Simulation summary

gaseous GaCl(OEt), name: chloro(ethoxo)gallium by binary-encounter-Bethe (BEB) theory on G0W0 levels//ωB97X-D3(BJ) (remark: not checked against measurements) → σ_ion (total, electron impact, 70 eV) 13.9 Å², σ_ion (total, electron impact, 100 eV) 13.6 Å², σ_ion (total, electron impact, 200 eV) 11.1 Å², σ_ion (total, electron impact, 500 eV) 6.81 Å², σ_ion (total, electron impact, 1000 eV) 4.24 Å²
the aqueous cleavage of the Zr-O bond of Zr(OH)3-OZr(OH)3 (a cluster model of ZrO2) by HF2⁻, 6 further explicit waters, etchant at 1 mol/L, a path on which the metal first binds the new group by PBE0-D3(BJ)/SMD//B3LYP-D4 (remark: this method missed its lab check; the change with temperature is unreliable; the metal has fewer neighbors than in many solids, so may react far more easily than its film; the metal may hold too few waters; ωB97M-V's barriers on metals are below measured ones; forms with a further bridge, which can be much lower, were left out) → log10(k_Eyring/s⁻¹) per bond at 80 °C with 1 mol/L etchant 4.4
Si(001)-(2×1) surface terminated with hydrogen except at the reaction site, band of the symmetric Si-H stretch of SiH3 bonded to Si (one mode per cell) at the reacting site after the step SiH3Cl(g) → SiH3* + Cl* (at the two atoms of one dimer (bare Si and bare Si)), 2.4 nm² supercell by DFT-PBEsol (remark: the product may have lower forms) → harmonic vibrational frequency 2131 1/cm
4H-polytype SiC(0001) carrying one OH on every surface Si atom, reaction O-H* + InMe3 → O-InMe2* + CH4 (first ligand exchange), 0.98 nm² surface cell by r2SCAN+rVV10 (remark: on the hexagonally stacked one of this polytype's two terraces) → pre-reaction HOMO level of the slab relative to E_vac -5.79 eV, lowest unoccupied energy level of the starting slab with respect to vacuum -3.01 eV, change in the supercell dipole moment along the outward surface normal from the pre-reaction surface to the TS -0.07 e Å
a-In-Zn-O (cation ratio In:Zn = 5:1), O atom (of a hydroxyl; neighbours Zn at 2.18 Å (which has 5 O), In at 2.27 Å (6 O), In at 2.37 Å (6 O); H at 0.970 Å; 0.97 Å from the defect) at interstitial H (charge -1; as a hydroxyl; nearest metals In at 2.4 Å, Zn at 2.5 Å, In at 2.7 Å, In at 2.9 Å and In at 2.9 Å) by HSE06 ΔSCF on r2SCAN geometries (remark: a learned potential made the glass; it may ionize in a larger cell; metals trap two of the electrons, and in HSE06 such forms are almost never as stable as charge +1; without the cell's charged background, about 0.2 eV higher per unit of positive charge) → O 1s core-level binding energy shift relative to the O average in the defect-free film 1.26 eV
regular O atom (as a self-trapping site) near the interface of amorphous HfO2 on amorphous InGaZn4O7, 3.7 Å from interface 1 in a-HfO₂, coordinated by 2 Hf by TASK (remark: one site in one model; shallow levels aren't counted) → stable charge state at the a-InGaZn₄O₇ VBM 2 e, q at E_F = E_CBM of amorphous InGaZn₄O₇ 0.00 e
Si dangling bond (backed by three Si) with added NH₂ near the Al₂O₃/Si(001) interface, 0.9 Å deep in Si, interface 1, top Al₂O₃/Si(001) interface by HISS (remark: one site in one model; shallow levels aren't counted; a lower structure may be missing; the passivant also bonds to other atoms; its depth differs with its charge) → single stable charge state over the full range of E_F in the Si gap 0.00 e
wurtzite GaN, Li substitutional on Ga next to a N vacancy, charge 0, spin 1/2, about Cs symmetry, nucleus: N with 4 Ga at 1.91 to 1.98 Å, 1.91 Å from the atom with the most spin, mean of 2 alike by r2SCAN on HSE06 geometries (remark: this charge is never the stable one; in a test radical the isotropic part was over 25% off the all-electron value) → isotropic ¹⁴N hfcc 8.50 MHz, nitrogen-14 anisotropic hyperfine parameter (A∥ − a)/2 2.20 MHz
the reaction AlH(acac)* → AlH* + acac* on Al/Ru-terminated RuAl(110), acac: acetylacetonate by rev-vdW-DF2 (remark: this method puts whole depositions too far uphill) → reaction energy relative to isolated adsorbed species, without coadsorbate interactions 0.87 eV
the aqueous cleavage of the Si-C bond of Si(OH)2-CH2 in the ring Si(OH)2CH2(SiH2CH2) (a cluster model of SiC or SiCO) by F⁻, 3 further explicit waters, etchant at 1 mol/L, associative path by DLPNO-CCSD(T)/CBS//B3LYP-D4 plus ωB97M-V/SMD solvation (remark: this method missed its lab check; the change with temperature is unreliable) → log10(k_Eyring/s⁻¹) per bond at 80 °C with 1 mol/L etchant 0.9
aqueous-phase oxidation of SiH₂(SiH₃)-SiH₃ (a model cluster for silicon) by HO₂⁻ at the Si-Si bond, non-concerted oxidation, 1 mol dm⁻³ etchant, no further explicit water molecules by ωB97M-V/SMD//B3LYP-D4 (remark: this method missed its lab check; with so few waters the separated reactants lie too high, so the etchant seems too reactive) → ΔE_el(separated reactants → reactant complex) -10.9 kJ/mol, electronic energy of the first intermediate relative to the separated reactants (with the bond whole) -54.6 kJ/mol, electronic energy of the second transition state relative to the separated reactants (Si-O forms and Si-O breaks) -27.8 kJ/mol, electronic energy of the second intermediate (adduct) relative to the isolated reactants -52.3 kJ/mol, electronic energy of the third transition state relative to the separated reactants (Si-O forms, Si-Si breaks and O-O breaks) -16.3 kJ/mol, electronic energy of the product complex relative to the isolated reactants -555.2 kJ/mol
chd adsorbed on Rh(111) precovered with 9.9 F per nm², 1.01 nm² cell, chd: 1,3-cyclohexadiene by rev-vdW-DF2 → d(C_ads–Rh_surf), shortest 2.15 Å, d(H_ads–Rh_surf), shortest 1.78 Å, max. C-C bond length (adsorbate) 1.52 Å, internal C-H bond length of the adsorbate 1.22 Å
MgO(100), initially bare, with O swapped for 2 F at 11.4 nm⁻², recoil ejection of Mg from the surface, T = 0 K, cell area A = 1.41 nm², E_recoil = 15.9 eV, outward and ⊥ surface, Mg bound to 5 substrate F atoms, height −0.45 Å relative to the topmost atom, single trajectory by r2SCAN molecular dynamics → ΔE_pot(t = 4.84 fs) 0.69 eV, ΔE_pot(t = 9.85 fs) 2.25 eV, ΔE_pot(t = 14.33 fs) 4.27 eV, ΔE_pot(t = 20.39 fs) 6.89 eV, ΔE_pot(t = 27.55 fs) 8.90 eV, ΔE_pot(t = 34.56 fs) 9.97 eV
Sb₂Te₃ in No. 166, tetradymite structure, uniaxial tensile stress along [101̄0] by r2SCAN+rVV10 (remark: past the first instability in r2SCAN+rVV10) → stiffness of the softest long-wavelength acoustic mode at a tensile strain of 7.5% 8.5 GPa, stiffness of the softest long-wavelength acoustic mode at a tensile strain of 10% 4.9 GPa, stiffness of the softest long-wavelength acoustic mode at a tensile strain of 12.5% 3.2 GPa, stiffness of the softest long-wavelength acoustic mode at a tensile strain of 22.5% 3.8 GPa
wurtzite AlN in P63mc, Os on Al's site, charge -1, spin 1, about C3v symmetry, nucleus: Al with 4 N at 1.88 to 1.90 Å, 5.42 Å from the atom with the most spin, mean of 3 alike by DD-PBE0 on HSE06 geometries → quadrupole coupling constant C_Q(²⁷Al) 2.13 MHz, spin-up minus spin-down electron count in the atom's Voronoi cell 0.002 electrons
SiI adsorbed on Si-terminated Mo3Si(110) precovered with 17.7 Si per nm², 1.35 nm² cell by r2SCAN+rVV10//rev-vdW-DF2 (remark: the same calculation in rev-vdW-DF2 missed its lab check on clean surfaces; the surface itself rearranges; the search may have missed a lower arrangement of the layer) → ΔE_f (vs. SiH₄(g), HI(g), H₂(g)) -1.68 eV, change in adsorbate binding energy from the clean surface (positive = weakened, negative = strengthened) -0.06 eV